DFT results

HSE run on MgTaRh2(1 0 0) surface (No. 139), 4.2 Å thin film finished: vacuum work function = 4.29 eV
BEEF-vdW run on Ru3CuAl8(0 1 0) surface (No. 71), 12.5 Å thin film finished: vacuum work function = 3.60 eV
MS-B86bl run on ZrAgAl(11-20) surface (No. 187), 11.2 Å thin film finished: vacuum work function = 4.10 eV
r²SCAN run on CaYCu2Ga4(1 1 0) surface (No. 38), 7.1 Å thin film finished: vacuum work function = 3.14 eV
EV93 run on Cu5In (Cmmm), (100) surface, 7.6 Å film finished: vacuum work function = 3.80 eV
r²SCAN run on Ti2As (Pnma), (001) surface, 8.1 Å film finished: vacuum work function = 4.01 eV
GGA-PBEsol run on Dy2AuAl6Si4(10-11) surface (No. 166), 3.6 Å thin film (remark: not the ground state) finished: vacuum work function = 4.22 eV
r²SCAN+SOC run on Sc3SiTe2(0 1 0) surface (No. 12), 12.0 Å thin film finished: vacuum work function = 3.71 eV
r²SCAN+D3(BJ) run on Y4SiAs2Se(1 0 0) surface (No. 119), 14.3 Å thin film finished: vacuum work function = 3.85 eV
DFT-LDA run on ScPd2Pb(1 1 0) surface (No. 225), 4.7 Å thin film finished: vacuum work function = 4.17 eV
HSE run on CaLaPdAu, film, in (110) orientation,, approx. thickness 10 Å, Cu instead of the outermost Au finished: vacuum work function = 2.60 eV
BLYP run on La2In (Pnma), (001) surface, 9.8 Å film finished: vacuum work function = 2.30 eV
GGA-PBEsol run on MgPtCuIn(1 1 0) surface (No. 216), 4.5 Å thin film finished: vacuum work function = 3.87 eV
GGA-PBEsol run on MoPt2Si2Ge(0 1 0) surface (No. 26), 9.3 Å thin film finished: vacuum work function = 4.24 eV
r²SCAN run on La8PdSn2, film, in (001) orientation,, thickness: approx. 13 Å, indexing: ordered cell, substitution: Lu for outermost La finished: vacuum work function = 3.22 eV
DFT-LDA run on Sc2InS(11-20) surface (No. 166), 7.1 Å thin film finished: vacuum work function = 3.44 eV
GGA-PBEsol run on Ti5CrRh4(1 1 0) surface (No. 123), 8.4 Å thin film finished: vacuum work function = 4.36 eV
GGA-PBEsol run on Y2ZrP3 (I4/mmm), (100) surface, 7.7 Å film finished: vacuum work function = 3.75 eV
EV93 run on Li2NiO3(0 1 0) surface (No. 12), 4.2 Å thin film finished: vacuum work function = 4.74 eV
vdW-DF-C09 run on TiNiSb (F-43m), (110) surface, 6.2 Å film finished: vacuum work function = 4.09 eV
HISS run on Hf2Mn3Ge(10-10) surface (No. 194), 12.8 Å thin film (remark: doubtful: the result may owe much to the strain of another method's geometry) finished: vacuum work function = 3.94 eV
GGA-PBEsol run on LaIrAl (P-62m), (10-10) surface, 12.2 Å film finished: vacuum work function = 2.61 eV
GGA-PBEsol run on Sc8RuCu2(1 1 0) surface (No. 12), 13.4 Å thin film finished: vacuum work function = 3.20 eV
rev-vdW-DF2 run on ZrAg2In(1 1 0) surface (No. 225), 4.7 Å thin film finished: vacuum work function = 4.28 eV
r²SCAN+D3(BJ) run on Y4Ag3Zn(1 1 0) surface (No. 123), 7.5 Å thin film finished: vacuum work function = 3.37 eV
HSE run on Ta3WRu2, (101) film, about 9 Å thick ({310} on the underlying cubic axes), with Pt for the outermost Ru finished: vacuum work function = 4.67 eV
r²SCAN run on Na3As-type Na3P(10-10) surface, 8.5 Å thin film finished: vacuum work function = 3.02 eV
HSE12s run on Pd2AgGa(1 1 0) surface (No. 123), 6.2 Å thin film finished: vacuum work function = 4.46 eV
DFT-LDA run on Ag4Cu(1 1 0) surface (No. 123), 8.0 Å thin film finished: vacuum work function = 4.55 eV
rev-vdW-DF2 run on CuZn2Al (I4/mmm), (100) surface, 5.6 Å film finished: vacuum work function = 4.66 eV
HISS run on Y5NiAu4(1 0 1) surface (No. 123), 6.9 Å thin film finished: vacuum work function = 3.32 eV
r²SCAN run on Mg2NiCu(1 1 0) surface (No. 225), 6.5 Å thin film finished: vacuum work function = 4.09 eV